We ran r²SCAN on Gd2InSbO7 (Imma) and found that its average Bader volume of Gd is 14.5 Å³, its average Bader volume of In is 11.8 Å³, its average Bader volume of Sb is 9.0 Å³ and its average Bader volume of O is 13.6 Å³. We ran r²SCAN+rVV10 on C24H28Co2 (P-1) and found that its average Bader volume of Co is 11.3 Å³, its average Bader volume of C is 10.1 Å³ and its average Bader volume of H is 7.0 Å³. We ran r²SCAN on Li2MnSnS4 (Pc) and found that its average Bader volume of Li is 3.7 Å³, its average Bader volume of Mn is 14.3 Å³, its average Bader volume of Sn is 18.3 Å³ and its average Bader volume of S is 34.2 Å³. We ran r²SCAN on U3Cu3Sn4 (I-43d) and found that its average Bader volume of U is 22.8 Å³, its average Bader volume of Cu is 16.3 Å³ and its average Bader volume of Sn is 26.2 Å³. We ran r²SCAN+rVV10 on C16H13N3S (P-1) and found that its average Bader volume of C is 9.9 Å³, its average Bader volume of H is 5.9 Å³, its average Bader volume of N is 20.1 Å³ and its average Bader volume of S is 26.2 Å³. When BaPd2P2 (P4/mmm) is calculated with r²SCAN, the average Bader volume of Ba is 25.9 Å³, the average Bader volume of Pd is 19.1 Å³ and the average Bader volume of P is 20.3 Å³. We ran r²SCAN on Hf2Zr3Fe2 (C2/m) and found that its average Bader volume of Hf is 20.1 Å³, its average Bader volume of Zr is 17.7 Å³ and its average Bader volume of Fe is 21.1 Å³. We ran r²SCAN on Cd4Te3O11(TeO3) (P-1) and found that its average Bader volume of Cd is 14.3 Å³, its average Bader volume of Te is 13.3 Å³ and its average Bader volume of O is 13.4 Å³. When Mg5CrRh6 (Immm) is calculated with r²SCAN, the average Bader volume of Mg is 5.1 Å³, the average Bader volume of Cr is 10.6 Å³ and the average Bader volume of Rh is 23.0 Å³. We ran r²SCAN+rVV10 on MgSbSe2Br (C2/m) and found that its average Bader volume of Mg is 6.0 Å³, its average Bader volume of Sb is 24.2 Å³, its average Bader volume of Se is 31.1 Å³ and its average Bader volume of Br is 36.9 Å³. We ran r²SCAN on LaCeBe26 (F432) and found that its average Bader volume of La is 20.0 Å³, its average Bader volume of Ce is 19.3 Å³ and its average Bader volume of Be is 9.2 Å³. When Li2Si (R-3m) is calculated with r²SCAN, the average Bader volume of Li is 3.9 Å³ and the average Bader volume of Si is 42.6 Å³. We ran r²SCAN on Sc8Te3 (C2/m) and found that its average Bader volume of Sc is 19.1 Å³ and its average Bader volume of Te is 36.9 Å³. We ran r²SCAN+U on SnV6O12 (R-3) and found that its average Bader volume of Sn is 9.6 Å³, its average Bader volume of V is 7.7 Å³ and its average Bader volume of O is 11.2 Å³. When BaYZn2Ge2 (P-3m1) is calculated with r²SCAN, the average Bader volume of Ba is 29.1 Å³, the average Bader volume of Y is 16.6 Å³, the average Bader volume of Zn is 19.7 Å³ and the average Bader volume of Ge is 28.3 Å³. We ran r²SCAN on Mg2Cr3VS8 (R-3m) and found that its average Bader volume of Mg is 6.4 Å³, its average Bader volume of Cr is 9.8 Å³, its average Bader volume of V is 9.9 Å³ and its average Bader volume of S is 26.7 Å³. We ran r²SCAN+rVV10 on Ta2Sb5S12 (C2/m) and found that its average Bader volume of Ta is 12.2 Å³, its average Bader volume of Sb is 21.3 Å³ and its average Bader volume of S is 26.4 Å³. We ran r²SCAN+rVV10 on BaAg2(CO3)2 (P-3) and found that its average Bader volume of Ag is 21.1 Å³, its average Bader volume of Ba is 24.1 Å³, its average Bader volume of C is 2.9 Å³ and its average Bader volume of O is 15.1 Å³. We ran r²SCAN on LiSr2Co2N3 (C2/c) and found that its average Bader volume of Li is 3.4 Å³, its average Bader volume of Sr is 18.1 Å³, its average Bader volume of Co is 15.3 Å³ and its average Bader volume of N is 16.0 Å³. We ran r²SCAN+U on Na2InPuBr8 (P2/m) and found that its average Bader volume of Na is 9.9 Å³, its average Bader volume of In is 15.5 Å³, its average Bader volume of Pu is 22.0 Å³ and its average Bader volume of Br is 40.9 Å³. We ran r²SCAN on Ta3Cr8Al (P3m1) and found that its average Bader volume of Ta is 15.4 Å³, its average Bader volume of Cr is 13.1 Å³ and its average Bader volume of Al is 10.0 Å³. We ran r²SCAN on ScGa6Al (P4/mmm) and found that its average Bader volume of Sc is 11.6 Å³, its average Bader volume of Ga is 18.7 Å³ and its average Bader volume of Al is 12.9 Å³. We ran r²SCAN+rVV10 on ordered Rb1.5Na0.5NpTe3 (C2/m) and found that its average Bader volume of Rb is 30.1 Å³, its average Bader volume of Na is 10.4 Å³, its average Bader volume of Np is 22.6 Å³ and its average Bader volume of Te is 51.4 Å³. We ran r²SCAN on Li2MnSiS4 (Pna21) and found that its average Bader volume of Li is 3.7 Å³, its average Bader volume of Mn is 14.2 Å³, its average Bader volume of Si is 5.7 Å³ and its average Bader volume of S is 33.4 Å³. We ran r²SCAN+rVV10 on Fr2NaMnAs2 (Ibam) and found that its average Bader volume of Fr is 43.3 Å³, its average Bader volume of Na is 9.9 Å³, its average Bader volume of Mn is 15.1 Å³ and its average Bader volume of As is 40.1 Å³. When La2Pt6Sb (C2/m) is calculated with r²SCAN, the average Bader volume of La is 19.8 Å³, the average Bader volume of Pt is 20.6 Å³ and the average Bader volume of Sb is 17.9 Å³. When CaAg10Ga2 (Fmmm) is calculated with r²SCAN, the average Bader volume of Ca is 14.8 Å³, the average Bader volume of Ag is 19.3 Å³ and the average Bader volume of Ga is 16.0 Å³. When C16H10CuN12 (P-1) is calculated with r²SCAN+rVV10, the average Bader volume of Cu is 10.4 Å³, the average Bader volume of C is 9.1 Å³, the average Bader volume of N is 16.2 Å³ and the average Bader volume of H is 5.3 Å³. When RbNa2CrO4 (I-42m) is calculated with r²SCAN+U, the average Bader volume of Rb is 24.7 Å³, the average Bader volume of Na is 9.2 Å³, the average Bader volume of Cr is 7.8 Å³ and the average Bader volume of O is 18.3 Å³. When RbTlHg2Br8 (P-1) is calculated with r²SCAN+rVV10, the average Bader volume of Rb is 30.0 Å³, the average Bader volume of Tl is 19.6 Å³, the average Bader volume of Hg is 24.4 Å³ and the average Bader volume of Br is 37.6 Å³. We ran r²SCAN on Pb4SiO4Br4 (P2_1/c) and found that its average Bader volume of Pb is 25.0 Å³, its average Bader volume of Si is 2.9 Å³, its average Bader volume of O is 15.8 Å³ and its average Bader volume of Br is 36.3 Å³. When Ag6NiF8 (R-3) is calculated with r²SCAN+U, the average Bader volume of Ag is 17.1 Å³, the average Bader volume of Ni is 8.3 Å³ and the average Bader volume of F is 11.6 Å³.